Calculated properties

formula  space group  system  theory  kinetic energy distribution (KED) fraction for the C atom in the defect  mode kinetic energy fraction on O at 1.28 Å from the defect's C  mode kinetic energy fraction on O at 1.29 Å from the defect's C  mode kinetic energy fraction on O at 1.27 Å from the defect's C  angle between the c axis and the displacement of the defect C atom [deg]
quartz (silicon dioxide)  P3_221  C–Sn defect pair (CSi–SnSi), charge +1, C1 symmetry, local vibrational mode: the 2nd highest of 2  DFT-r2SCAN  0.65  0.12  0.12  0.07  64